r2SCAN meta-GGA gives NiErC2 in Amm2 (remark: metallic, and in good metals electrons carry most of the heat) a K/μ of 1.61, a v_l of 6.02 km s⁻¹, a speed of sound (transverse waves) of 3.51 km s⁻¹, an average sound speed v_avg of 3.89 km s⁻¹, a Debye temperature of 510 K and a minimum phonon thermal conductivity of 1.4 W m⁻¹ K⁻¹.